Computed values

vdW-DF-cx gives monoclinic Ba4 Bi4 Cd1 Mg1 (space group #8) (remark: doubtful: it includes the strain energy of another functional's geometry) a formation energy of -0.89 eV per atom.